Simulation summary

HSE06 hybrid DFT predicts that B on Si's site next to Ga on Si's site in diamond cubic Si (Fd-3m) (in its lowest form at each charge) has a lowest principal value of the elastic dipole (positive if it expands the crystal) (charge -1, Fermi level at the valence band top) of -11.2 eV, a middle principal value of the elastic dipole (positive if it expands the crystal) (charge -1, Fermi level at the valence band top) of -6.1 eV and a highest principal value of the elastic dipole (positive if it expands the crystal) (charge -1, Fermi level at the valence band top) of -6.1 eV.
B2GP-PLYP-D3(BJ)//ωB97X-D3(BJ) predicts that the gas-phase dissociative ionization e⁻ + RhMe3 → RhMe2⁺ + CH3 + 2 e⁻ (remark: not checked against measurements; a ground state's spin is unsure) has a thermochemical threshold energy at 0 K of 10.51 eV.
detailed balance with unit sticking on optB88-vdW//rev-vdW-DF2 gives AlH(CH3)2(ads) on RhAl(110) with Al/Rh termination (remark: the same calculation in rev-vdW-DF2 missed its lab check on binding energies; a bond is so stretched that an adsorbate may be little more than its pieces) a log10 of the desorption rate constant in s⁻¹ (200 °C) of -7.6, a log10 of the desorption rate constant in s⁻¹ (300 °C) of -3.4 and a log10 of the desorption rate constant in s⁻¹ (400 °C) of -0.5.
RPBE on r²SCAN+rVV10 geometries predicts that one molybdenum atom on an unsupported, defect-free monolayer of 1H-MoTe2 (remark: not checked against measurements; assumes that the spin changes freely) has a barrier to pass through the sheet from its deepest site of 3.64 eV.
scalar-relativistic PBE0 predicts that an isolated pair of neutral F and Cd atoms (lowest electronic state found, relative to the separate atoms) (remark: not checked against measurements) has an interaction energy (1.8 Å apart) of -2.156 eV.
scalar-relativistic MP2 gives the B + Sr system (two neutral atoms in free space) (lowest electronic state found, head-on collision, by centre-of-mass energy) (remark: not checked against measurements) a distance of closest approach (at 1000 eV) of 0.372 Å and a distance of closest approach (at 3000 eV) of 0.2242 Å.
PBEsol on HSE06 geometries gives C replacing Al in wurtzite aluminum nitride (P6_3mc) (charge 0, spin 1/2, about Cs symmetry, nucleus: Al with 4 N at 1.87 to 1.94 Å, 2.76 Å from the atom with the most spin, mean of 2 alike) a net spin on the atom (in its Voronoi cell) of 0.012 electrons.
rev-vdW-DF2 predicts that clean NiAl(110) with adsorbed SF4 (coverage 1.08 per nm², reacted: split into S (on Al and Ni), 2 × F (on Al and Ni) and 2 × F (on Al), 4 S-F bonds opened) (remark: the same calculation in r2SCAN+rVV10 missed its lab check; other products may be lower) has a reactive adsorption energy from the gas (negative if exothermic) of -8.56 eV.
r²SCAN+rVV10 predicts that H2O2/m-ZrO2(-111) (clean surface) (coverage 0.75 per nm², intact) (remark: at best metastable, as a reacted form is lower in r2SCAN+rVV10) has an adsorption energy (negative if bound) of -1.50 eV.
ωB97X-D3(BJ) predicts that gaseous SeO(OH) (name: hydroxooxoselenium) has a Hirshfeld charge on the Se atom of 0.42 e, a Hirshfeld charge on the lone O on the central Se of -0.34 e, a Hirshfeld charge on the hydroxo ligand of -0.09 e, a Hirshfeld spin population on the Se atom of 0.57, a Hirshfeld spin population on the lone O on the central Se of 0.35 and a Hirshfeld spin population on the hydroxo ligand of 0.08.
RPBE predicts that OH on θ-TaN(0001), clean Ta-terminated slab (coverage 1.12 per nm², reacted: split into O (on Ta) and H (on Ta), 1 O-H bond opened) (remark: the same calculation in r2SCAN+rVV10 missed its lab check; the surface is metastable, as it has a lower form; other products may be lower) has a reactive adsorption energy from the gas (negative if exothermic) of -6.62 eV.
detailed balance with unit sticking on rev-vdW-DF2 predicts that HCHO on the Sc/Si-terminated ScSi(010) surface (c < a < b setting) (remark: this method missed its lab check on binding energies) has a log10 of the desorption rate constant in s⁻¹ (200 °C) of -5.6, a log10 of the desorption rate constant in s⁻¹ (300 °C) of -1.7 and a log10 of the desorption rate constant in s⁻¹ (400 °C) of 1.0.
BEEF-vdW on rev-vdW-DF2 geometries predicts that an ordered monolayer of the thiol C2H6S (R-SH → RS* + ½ H2, R = ethyl) on bare Mo(110) (4.77 molecules per nm², 1 per cell) (remark: not checked against measurements) has a reaction energy per molecule (from the uncoated surface and the gas, negative if favourable) of -2.21 eV and a work function of the uncoated surface of 4.79 eV.
r²SCAN+rVV10 predicts that free-standing HfO2(111) (cubic P-43m parent phase, thickness of 5 cation layers) (with 2 H2O taken up on each face per 44 Å² cell) (remark: not checked against measurements; the film left that phase as it relaxed, and what it became depends on the search; sensitive to the arrangement of H) has a mean bond length in cation layer 1 (counted from the face with the higher vacuum level) of 2.113 Å, a mean bond length in cation layer 2 (counted from the face with the higher vacuum level) of 2.115 Å, a mean bond length in cation layer 3 (counted from the face with the higher vacuum level) of 2.113 Å, a mean bond length in cation layer 4 (counted from the face with the higher vacuum level) of 2.108 Å and a mean bond length in cation layer 5 (counted from the face with the higher vacuum level) of 2.105 Å.
optB88-vdW//rev-vdW-DF2 gives adsorbed Mo(NH2)I4 on β-phase Mo2N(001) with a mixed Mo–N termination (remark: the same calculation in rev-vdW-DF2 missed its lab check; some starts fell apart, so it may be short-lived) a formation energy (against Mo(s), HI(g), NH3(g) and H2(g)) of -8.38 eV.
r²SCAN + Boltzmann transport with electron-phonon scattering predicts that ZrBr (zirconium monobromide) (R-3m) (remark: this method missed its lab check on Hall coefficients for a constant mean free path; without dispersion, so weakly bound layers or chains may lie too far apart; its Fermi surface is small, so slight doping could change this greatly; it has a gap, or nearly one, in some functional, so may be no metal; so anisotropic that a polycrystal's value can lie far from the mean; numerically unsure, as it hardly conducts in one direction; may not be converged) has an ordinary weak-field Hall coefficient at 295 K (negative if electron-like) (field along a) of 285 ×10⁻¹⁰ m³/C, an ordinary weak-field Hall coefficient at 295 K (negative if electron-like) (field along c) of 598 ×10⁻¹⁰ m³/C and an ordinary weak-field Hall coefficient at 295 K (negative if electron-like) (averaged over directions) of 389 ×10⁻¹⁰ m³/C.
ωB97M-V//ωB97X-D3(BJ) gives gaseous Ge(OAc)2 (name: bis(acetato)germanium) a Ge 4p share of the extra electron's orbital in the rearranged anion of 90 %, a O 2p share of the extra electron's orbital in the rearranged anion of 6 % and a root-mean-square radius of the extra electron's orbital in the rearranged anion of 2.0 Å.
DFT-LDA gives TiO2:Sn (rutile, 1 Sn_Ti in 8 f.u.) ((101) film clamped to the lattice of IrO2, space group P-1) (remark: not checked against measurements; for one orientation of the dopants) a strain energy relative to the stress-free cell of 18.2 meV per formula unit, a mean in-plane stress (positive if tensile) of -5.5 GPa, a strain imposed on the film's plane through the basal lattice constant (positive if tensile) of -3.01 % and a strain imposed on the film's plane through lattice constant c (positive if tensile) of 6.32 %.
r²SCAN (VASP) gives L12 scandium trialuminide (Pm-3m) (remark: not checked against measurements) a ballistic conductance per area (across the (001) plane) of 0.585 ×10¹⁵ S/m², a ballistic conductance per area (across the (110) plane) of 0.567 ×10¹⁵ S/m², a ballistic conductance per area (across the (111) plane) of 0.536 ×10¹⁵ S/m² and a ballistic conductance per area (mean over all planes) of 0.571 ×10¹⁵ S/m².
r²SCAN+rVV10 predicts that an O atom (bonded to C, and to Si of the surface) of intact adsorbed tBuCOOH on dried amorphous SiO2 substrate with exposed, strained silicon sites and 1.4 × 10¹⁴ free OH groups per cm² (coverage 0.69 per nm²) (remark: one small patch, and a learned potential made the glass; the surface is metastable, as it has a lower form; at best metastable, as a reacted form is lower) has a bond length O-C of 1.27 Å, a bond length O-Si (to the surface) of 1.78 Å and a height above the adsorbate-free surface's top heavy atom of 0.0 Å.
r2SCAN meta-GGA predicts that an In atom (bonded to 6 O; 3.39 Å from the defect) at interstitial H (charge -1; as a hydroxyl; nearest metals Zn at 2.3 Å, Zn at 2.5 Å, Zn at 2.6 Å, In at 2.7 Å and Ga at 3.3 Å) in InGaZnO4 in the amorphous phase (remark: such values missed their lab check, which had only other elements; a learned potential made the glass; it may ionize in a larger cell; metals trap two of the electrons, and in HSE06 such forms are almost never as stable as charge +1) has a quadrupole coupling C_Q of ¹¹⁵In of -106 MHz and a field-gradient asymmetry η of 0.35.
B2GP-PLYP-D3(BJ)//ωB97X-D3(BJ) gives the gas-phase dissociative electron attachment e⁻ + Rh(C5Me5)(CO) → Rh(C5Me5)⁻ + CO (remark: not checked against measurements; a ground state's spin is unsure) a thermochemical threshold energy at 0 K of 1.96 eV.
optB88-vdW//rev-vdW-DF2 gives the reaction Si2* → 2 Si* on Co/Si-terminated CoSi(100) (remark: not checked against measurements) a reaction energy (each species adsorbed separately) of 0.29 eV.
r²SCAN+rVV10 predicts that one Na atom adsorbed on 6% biaxially tensile-strained free-standing pristine monolayer 1H-MoS2 (remark: not checked against measurements) has a barrier to pass through the sheet from where it lands of 4.37 eV.
PBEsol (partly with r²SCAN force constants) + T-matrix and Boltzmann transport predicts that Be on Ga's site in beta-Ga2O3 (C2/m) (tetrahedral Ga site, charge -1, no free-carrier scattering, 1e20 defects/cm³, averaged over directions) (remark: the same calculation in r2SCAN missed its lab check on dopants that give free carriers; the defect's scattering is probably a little low; the change in the bonds probably reaches beyond the atoms calculated) has a lattice thermal conductivity at 200 K of 25.3 W/(m K), a lattice thermal conductivity at 400 K of 11.5 W/(m K) and a lattice thermal conductivity at 600 K of 7.55 W/(m K).
transition-state theory on ωB97M(2)//PBE0-D3(BJ) gives the gas-phase reaction MoO2Cl2 + NH3 → MoO2Cl(NH2) + HCl (remark: not checked against measurements; the barrier from the reactants' complex may be much higher) a log10 of the rate per molecule in s⁻¹ under 100 Pa of the co-reactant (200 °C) of -5.4, a log10 of the rate per molecule in s⁻¹ under 100 Pa of the co-reactant (300 °C) of -4.0 and a log10 of the rate per molecule in s⁻¹ under 100 Pa of the co-reactant (400 °C) of -2.9.
r²SCAN+rVV10 gives wurtzite ZnO with S on 4.17% of the anion sites (stress-free, Zn48O46S2 cell) (remark: not checked against measurements) a lattice constant a of 3.247 Å and a lattice constant c of 5.235 Å.
r2SCAN meta-GGA gives W (Im-3m) (in tension along [110], other stresses relaxed) (remark: past the first instability in r2SCAN) a transverse strain (perpendicular to the load and to [001], at 22.5% tensile strain) of -3.6 %, a transverse strain (perpendicular to the load and to [001], at 25% tensile strain) of -3.5 %, a transverse strain (perpendicular to the load and to [001], at 27.5% tensile strain) of -3.5 %, a transverse strain (perpendicular to the load and to [001], at 30% tensile strain) of -3.3 %, a transverse strain (perpendicular to the load and to [001], at 32.5% tensile strain) of -3.3 % and a transverse strain (perpendicular to the load and to [001], at 35% tensile strain) of -3.2 %.
B3LYP-D4/C-PCM with no outer waters gives [Cu(C3H4N2)2(H2O)4]²⁺(aq) (octahedral, doublet, ligand bound by 2 ring N, protonated at ring N ×2; ligand, in any protonation state: imidazole) a O-H bond length of the most positive H of 0.972 Å, a zero-point energy of 641.2 kJ/mol and a coordination number of Cu of 6.
RPBE//r²SCAN+rVV10 predicts that the reaction Cl* + H* → HCl(g) (recombinative desorption) at two neighbouring atoms of a step's edge (Si-Cl and Si-H) on otherwise H-covered 4H-SiC(000-1) with bilayer steps (2.62 nm² cell) (remark: not checked against measurements) has a reaction energy (to the separated products) of 3.45 eV.
HSE06 hybrid DFT predicts that the Mo vacancy–H adatom complex in freestanding monolayer 2H-MoTe2 (remark: the same atoms are lower as another defect; the spin is unsure; may be a broken-symmetry spin state; such sites, shapes and spins missed their lab check) has a net spin moment (charge -1) of 0.0 μB.
r2SCAN meta-GGA gives polar orthorhombic (Pca21) Hf0.5Zr0.5O2 with Mg on 3.12% of the cation sites and compensating vacancies on 1.56% of the O sites ((001) film at -3% biaxial strain, one quasi-random Zr16Hf15MgO63 cell, uniform polarization reversal through the tetragonal structure) (remark: not checked against measurements) a switching barrier of 54.1 meV per formula unit, an energy of the reversed state relative to the start, with the dopants left in place of 14.2 meV per formula unit and a spontaneous polarization (half the charge switched along c) of 57.4 μC/cm².